Computed values

According to r2SCAN+rVV10, MoSeS [P-3m1, no. 164] (evaluated at temperature T = 600 K) has a wavenumber below which vibrational modes carry 50% of the heat current of 86 cm-1 and a wavenumber below which vibrational modes carry 90% of the heat current of 145 cm-1.
At the r²SCAN level, InTaO4 [C2/m] (at 600 K) shows a wavenumber below which vibrational modes carry 50% of the heat current of 56 cm-1 and a wavenumber below which vibrational modes carry 90% of the heat current of 297 cm-1.
According to r²SCAN, ZnSnO2 [C2/m] (at 300 K) has a wavenumber below which vibrational modes carry 50% of the heat current of 54 cm-1 and a wavenumber below which vibrational modes carry 90% of the heat current of 150 cm-1.
At the r2SCAN+rVV10 level, ScSbSe3 [R3m, no. 160] (evaluated at temperature T = 600 K) shows a wavenumber below which vibrational modes carry 50% of the heat current of 37 cm-1 and a wavenumber below which vibrational modes carry 90% of the heat current of 96 cm-1.
At the r2SCAN+U level, GaCrGeO6 [P42nm, no. 102] (evaluated at temperature T = 600 K) shows a wavenumber below which vibrational modes carry 50% of the heat current of 104 cm-1 and a wavenumber below which vibrational modes carry 90% of the heat current of 269 cm-1.
At the r²SCAN level, Ti2AlN [P63/mmc, no. 194] (evaluated at temperature T = 600 K) shows a wavenumber below which vibrational modes carry 50% of the heat current of 174 cm-1 and a wavenumber below which vibrational modes carry 90% of the heat current of 272 cm-1.
At the r2SCAN+rVV10 level, HfGeS4 [Cmc21, no. 36] (evaluated at temperature T = 600 K) shows a wavenumber below which vibrational modes carry 50% of the heat current of 57 cm-1 and a wavenumber below which vibrational modes carry 90% of the heat current of 130 cm-1.
At the r2SCAN+U level, NiSO4 [Cmcm, no. 63] (evaluated at temperature T = 600 K) shows a wavenumber below which vibrational modes carry 50% of the heat current of 102 cm-1 and a wavenumber below which vibrational modes carry 90% of the heat current of 253 cm-1.